Simulation summary

compound  system  theory  remark  result
beta-Ga₂O₃  Al–O complex (Al_Ga–Oᵢ), 0 charge state, on the gallium site coordinated by 6 O at 1.94 to 2.07 Å and the oxygen site coordinated by 3 Ga at 1.84 to 1.94 Å  DFT (r2SCAN)  such values missed their lab check, which had only other elements  Ga 2p initial-state CLS (binding-energy scale, perfect-crystal reference) of one atom at a distance of 2.3 Å from the defect centre 0.02 eV; Ga 2p initial-state CLS (binding-energy scale, perfect-crystal reference) of one atom at a distance of 2.7 Å from the defect centre 0.22 eV; Ga 2p initial-state CLS (binding-energy scale, perfect-crystal reference) of one atom at a distance of 3.4 Å from the defect centre -0.03 eV; Ga 2p initial-state CLS (binding-energy scale, perfect-crystal reference) of one atom at a distance of 4.2 Å from the defect centre -0.02 eV
GaN  H–N complex (Hᵢ–Nᵢ), defect charge of 0  DFT (r2SCAN)  such values missed their lab check, which had only other elements  average change in gallium 2p binding energy from its perfect-crystal value for 2 atoms 2.0 Å from the defect center (initial-state approximation) 0.08 eV; Ga 2p initial-state CLS (binding-energy scale, perfect-crystal reference) of one atom at a distance of 2.4 Å from the defect centre -0.15 eV; Ga 2p initial-state CLS (binding-energy scale, perfect-crystal reference) of one atom at a distance of 2.8 Å from the defect centre 0.07 eV; Ga 2p initial-state CLS (binding-energy scale, perfect-crystal reference) of one atom at a distance of 2.9 Å from the defect centre 0.12 eV; Ga 2p initial-state CLS (binding-energy scale, perfect-crystal reference) of one atom at a distance of 3.0 Å from the defect centre 0.13 eV; Ga 2p initial-state CLS (binding-energy scale, perfect-crystal reference) of one atom at a distance of 3.2 Å from the defect centre -0.24 eV